DFT results

Ga1 Ge4 La2 Zn3 [P4̄m2] by DFT-r2SCAN => absorption of a small sphere in water (400 to 700 nm) 11 μm²/μm³, absorption of a small sphere in water (700 to 1350 nm) 3.8 μm²/μm³
Y3Al11 [Immm] by DFT-r2SCAN => electrons per atom (filled shells, Y 4d) 2.3, band centre from the Fermi level (filled shells, Y 4d) -2.47 eV, electrons per atom (filled shells, Al 3p) 2.2, band centre from the Fermi level (filled shells, Al 3p) -3.77 eV
Cs2PdPu3O12 [C2/m] by r2SCAN shifted to the HSE06 gap => refractive index at long wavelengths 2.66, electronic permittivity 7.06, refractive index at 589 nm 2.55, birefringence at long wavelengths 0.589, birefringence at 589 nm 0.297, onset of direct absorption at 1 per μm 1.37 eV
In3 La2 Ni2 [C2/m] by DFT-r2SCAN (remark: metallic, and in good metals electrons carry most of the heat) => bulk over shear modulus 2.78, longitudinal sound speed 3.75 km/s, transverse sound speed 1.85 km/s, mean sound speed 2.08 km/s, Debye temperature 219 K, minimum lattice thermal conductivity 0.52 W/(m K)
Co3 Fe3 Ni2 [Immm] by DFT-r2SCAN => mean Bader charge (Fe) 0.31 e, mean Bader charge (Co) -0.17 e, mean Bader charge (Ni) -0.22 e
C3H6KO7P [P212121] by r2SCAN+rVV10 => formation energy -1.23 eV per atom
Rb3 Se3 Zr1 [C2/m] by r2SCAN+rVV10 => volume 36.6 Å³ per atom
C₂₈H₂₆N₄O₄ [P1̄] by r2SCAN+rVV10 => electron density of states mass 6.7 m_e, effective density of conduction states at 300 K 4.3e+20 per cm³, distance to the next conduction band 0.96 eV, hole mass 13 m_e, hole density of states mass 7.6 m_e, effective density of valence states at 300 K 5.2e+20 per cm³
Cu1 Ho1 Si1 [P6₃/mmc] by DFT-r2SCAN => elastic constant (C11) 227 GPa, elastic constant (C12) 59.5 GPa, elastic constant (C13) 72.5 GPa, elastic constant (C33) 116 GPa, elastic constant (C44) 65.9 GPa
B4 Pu1 [P4/mbm] by DFT-r2SCAN => absorption of a small sphere in water (400 to 700 nm) 16 μm²/μm³, absorption of a small sphere in water (700 to 1350 nm) 4.5 μm²/μm³
Al2 Cu4 Hf1 Sr1 [P6̄m2] by DFT-r2SCAN => colour CIELAB (L*) 77, colour CIELAB (a*) -4, colour CIELAB (b*) 4, colour CIELAB (C*) 6
Mo1 W2 [Fmmm] by DFT-r2SCAN (remark: metallic, and in good metals electrons carry most of the heat) => electronic thermal conductivity by Wiedemann Franz at 300 K 130 W/(m K), bulk over shear modulus 2.03, longitudinal sound speed 5.58 km/s, transverse sound speed 3.04 km/s, mean sound speed 3.39 km/s, Debye temperature 403 K, minimum lattice thermal conductivity 1.0 W/(m K)
I1 O3 [P1̄] by DFT-r2SCAN => r2SCAN gap without the coupling 2.50 eV
Bi1 Cu7 O12 [Im3̄] by DFT-r2SCAN => gap slope with pressure 2.0 meV/GPa, calculated gap slope with log volume -0.41 eV, calculated least direct gap slope with log volume -0.50 eV, log moment slope with log volume 0.21, hydrostatic bulk modulus 205 GPa
Ag1 Pd1 Zn2 [P4/mmm] by DFT-r2SCAN => volume 14.8 Å³ per atom
Ce1 Cl8 Cu1 Rb2 [P1̄] by r2SCAN+U+rVV10 => mean Bader charge (Rb) 0.88 e, mean Bader charge (Ce) 2.22 e, mean Bader charge (Cu) 1.01 e, mean Bader charge (Cl) -0.62 e
At2 Cr1 [C2/m] by r2SCAN+rVV10 shifted to the HSE06 gap => refractive index at 589 nm (at 52° from c) 2.78, refractive index at 589 nm (along b) 2.82, refractive index at 589 nm (at 27° from a) 3.80
Cl5 Cs3 Fe1 [I4/mcm] by DFT-HSE06 => sizes of the largest moments within atomic spheres (Fe) 3.49 μB
Ba1 Ca2 Pt1 Y1 [P4/mmm] by DFT-r2SCAN => wavelength (dip in reflectance) 480 nm, reflectance (dip in reflectance) 44 %
Al1 Nb2 Zr1 [P4/mmm] by DFT-r2SCAN => mean Bader charge (Zr) 0.97 e, mean Bader charge (Nb) -0.16 e, mean Bader charge (Al) -0.65 e
Hf2 Li1 N3 [Cmcm] by DFT-r2SCAN => hole mass (along c) 0.21 m_e, hole mass (along b) 0.34 m_e, hole mass (along a) 23 m_e
Sr2PdCu3Sb4 [P-4m2] by DFT-r2SCAN => states at the Fermi level 0.37 per eV per atom
Co1 Ge1 Mg1 Ru1 [F4̄3m], 99Ru Mössbauer spectrum by DFT-r2SCAN => isomer shift against Ru metal (Ru) -0.49 mm/s, quadrupole coupling (Ru) -0.02 mm/s, field gradient Vzz (Ru) -0.27 ×10²¹ V/m², field gradient's asymmetry (Ru) 0.00
Ir1 Ni1 O6 Sr2 [Fm3̄m] by r2SCAN+U => electron effective mass 4.60 electron masses
Bi1 Ir1 O8 Zn2 [Cmmm] by DFT-r2SCAN => interband ε2 (3 eV) 7.3, interband ε2 (5 eV) 3.1
Mn1 Np1 O5 Pb1 [P1̄] by r2SCAN+U => electron effective mass 3.70 electron masses
Ca1 Pd1 Pt1 Si2 [I4̄m2] by DFT-r2SCAN => states at the Fermi level 0.49 per eV per atom
Hg2 S2 Zr1 [P3̄m1] by r2SCAN+rVV10 => mean Bader charge (Hg) 0.05 e, mean Bader charge (Zr) 2.14 e, mean Bader charge (S) -1.12 e
Cu1 Dy3 Se7 Sn1 [P6₃] by DFT-HSE06 (remark: 4f levels left out) => calculated least direct gap 1.91 eV, calculated band gap with spin-orbit coupling 1.84 eV, calculated least direct gap with spin-orbit coupling 1.84 eV
usovite-type Ba₂CaCoFe₂F₁₄ by DFT-HSE06 => calculated band gap 3.13 eV
Ir2 Sn2 Zn1 [Immm] by DFT-r2SCAN => states at Fermi level with spin-orbit coupling 0.39 per eV per atom
Ag1 O2 Po1 Rb5 [P4/mmm] by r2SCAN+rVV10 => electron mass (in the ab plane) 1.0 m_e, electron mass (along c) 0.48 m_e